Within Stillinger-Weber (force field), monoclinic Cd₃Hg₂S₂Te₃ (Cm) (+3% biaxial strain in the (001) plane) is found to have a strain energy of 11.59 meV/atom and a mean in-plane normal stress in the tension-positive convention of 2.025 GPa. In2Al5 (R-3m) (+2.4% uniaxial strain along [11-20], other dimensions held) was studied in PET-OMAD-S (machine-learned potential), where its strain energy equals 2.566 meV/atom and its longitudinal stress in uniaxial tension (+) or compression (−) equals 1.681 GPa.